Q: What does r2SCAN give for Hf2Zr3CN4 (R-3m, No. 166) (biaxial ε_∥ = -0.5%, (0001) plane)?
A: The density of electronic states g(E) within roughly 0.2 eV on either side of the Fermi level is 0.310 states/eV per atom, the total energy per atom referenced to zero strain is 0.982 meV/atom and the average in-plane normal stress (+ tensile, − compressive) is -2.443 GPa.

Q: What does PBE give for RuFe4B2P (I4/mcm, No. 140)?
A: The volume per atom is 10 Å3/atom.